PBEsol predicts that Ge1 Ti1 V1 (#189) has a D(E) averaged from about 0.2 eV below to about 0.2 eV above EF of 1.047 states/eV per atom, an electron spin polarization in an energy window around EF of 43.20 % and a largest atomic spin magnetic moment of 0.552 μ_B.
PBEsol predicts that MnFe2Co4Pt2 (P3m1) (+2% biaxial strain in the (0001) plane) has a D(E) averaged from about 0.2 eV below to about 0.2 eV above EF of 1.166 states/eV per atom, an electron spin polarization in an energy window around EF of -37.03 %, a largest atomic spin magnetic moment of 2.793 μ_B, an E(ε) − E(0) of 8.619 meV per atom and a ⟨σ∥⟩ (tension positive) of 6.112 GPa.
SOGGA predicts that Ba2 Ca1 Ru1 Se6 (#87) (-2.4% biaxial strain in the (001) plane) has a D(E) averaged from about 0.2 eV below to about 0.2 eV above EF of 0.572 states/eV per atom and a largest atomic spin magnetic moment of 0.000 μ_B.
HSE06 predicts that C1 N1 Si2 Ti4 (#164) has a D(E) averaged from about 0.2 eV below to about 0.2 eV above EF of 0.290 states/eV per atom, a G_Hill of 138.0 GPa, an isotropic Young's modulus in the Voigt–Reuss–Hill (VRH) scheme of 334.5 GPa, a second-order elastic constant C11 of 344.0 GPa, a second-order elastic constant C12 of 97.25 GPa and a second-order elastic constant C13 of 118.9 GPa.
r²SCAN+rVV10 predicts that RuO2 (P42/mnm) (-1% biaxial strain in the (001) plane) has a D(E) averaged from about 0.2 eV below to about 0.2 eV above EF of 0.490 states/eV per atom.
vdW-DF-cx predicts that Co1 Zn1 (#59) has a D(E) averaged from about 0.2 eV below to about 0.2 eV above EF of 0.670 states/eV per atom, a mean Fermi speed of 3.278 10⁵ m/s, an electron spin polarization in an energy window around EF of -35.55 % and a largest atomic spin magnetic moment of 1.245 μ_B.
r2SCAN gives Fe1 Ge2 Mg6 (#189) (-4.5% biaxial strain in the (11-20) plane, other dimensions held) a D(E) averaged from about 0.2 eV below to about 0.2 eV above EF of 0.334 states/eV per atom, an electron spin polarization in an energy window around EF of -16.01 %, a largest atomic spin magnetic moment of 2.481 μ_B and a ⟨σ∥⟩ (tension positive) of -7.976 GPa.
PBEsol predicts that Eu2 Ni3 (#164) has a D(E) averaged from about 0.2 eV below to about 0.2 eV above EF of 2.902 states/eV per atom, an electron spin polarization in an energy window around EF of 78.76 %, a G_Hill of 21.00 GPa, an isotropic Young's modulus in the Voigt–Reuss–Hill (VRH) scheme of 53.43 GPa, a second-order elastic constant C11 of 128.8 GPa and a second-order elastic constant C12 of 45.19 GPa.
PBEsol gives D03 Cu3Al a D(E) averaged from about 0.2 eV below to about 0.2 eV above EF of 0.265 states/eV per atom and a mean Fermi speed of 11.82 10⁵ m/s.
r2SCAN gives TiTaCr (Imma) a D(E) averaged from about 0.2 eV below to about 0.2 eV above EF of 0.883 states/eV per atom, a G_Hill of 63.05 GPa, an isotropic Young's modulus in the Voigt–Reuss–Hill (VRH) scheme of 170.5 GPa, a Poisson's ratio νH in the Hill approximation of 0.352, a polycrystalline longitudinal sound velocity of 5.200 km s⁻¹ and a polycrystalline transverse sound velocity of 2.486 km s⁻¹.
LDA gives NbPt2Se5Te (P3m1) a D(E) averaged from about 0.2 eV below to about 0.2 eV above EF of 0.395 states/eV per atom.
WC predicts that Fe5 Ti4 Zr1 (#123) (at 6 GPa) has a D(E) averaged from about 0.2 eV below to about 0.2 eV above EF of 0.415 states/eV per atom.
HSE06 predicts that B4 Mo3 (#71) has a D(E) averaged from about 0.2 eV below to about 0.2 eV above EF of 0.352 states/eV per atom, a G_Hill of 204.4 GPa, an isotropic Young's modulus in the Voigt–Reuss–Hill (VRH) scheme of 509.9 GPa, a Poisson's ratio νH in the Hill approximation of 0.247, a polycrystalline longitudinal sound velocity of 8.567 km s⁻¹ and a polycrystalline transverse sound velocity of 4.963 km s⁻¹.
r2SCAN gives As2 Ba1 Pd2 (#123) (at 3 GPa) a D(E) averaged from about 0.2 eV below to about 0.2 eV above EF of 0.342 states/eV per atom and a H − H(I4/mmm) of -10.13 meV per atom.
LDA gives As1 Sb1 (#12) a D(E) averaged from about 0.2 eV below to about 0.2 eV above EF of 0.081 states/eV per atom.
vdW-DF3-opt2 gives In1 Ni3 S2 Sn1 (#166) a D(E) averaged from about 0.2 eV below to about 0.2 eV above EF of 0.522 states/eV per atom.